With HSE06 on r²SCAN geometries, we obtain for an H atom (neighbours Zn at 1.73 Å (which has 4 O), Zn at 1.76 Å (4 O), In at 2.35 Å (5 O); nearest O at 2.26 and 2.33 Å) with the most spin in its sphere at interstitial H (charge 0; as H on metal; nearest metals Zn at 1.7 Å, Zn at 1.8 Å, In at 2.4 Å, Zn at 2.5 Å and In at 3.2 Å) in InGaZnO4 (amorphous) (remark: a learned potential made the glass; this form is never the stable one in HSE06) a s-channel spin population in the atom's projector augmented-wave sphere of 0.214 electrons.